Computed values

acac loss from adsorbed AlH(acac), giving AlH* + acac*, on Mo(110), acac: acetylacetonate; r2SCAN+rVV10//rev-vdW-DF2 (remark: the same calculation in rev-vdW-DF2 missed its lab check; DFT didn't follow the whole path); intrinsic activation energy of the surface step, from the adsorbed reactant 0.90 eV
the reaction CCHCH(O)CHCC* → CCHCH(O)CCC* + H* on Ru(10-11); r2SCAN+rVV10//rev-vdW-DF2 (remark: the same calculation in rev-vdW-DF2 missed its lab check); intrinsic activation energy of the surface step, from the adsorbed reactant 1.54 eV